According to DFT-r2SCAN, Ga2HfSe2S2 (space group P-3m1) has a Young's modulus E of 41 GPa.
According to DFT-r2SCAN, ordered Cs0.5Rb0.5Sc2Hf3N6 (space group P2/m) has a Young's modulus E of 267 GPa.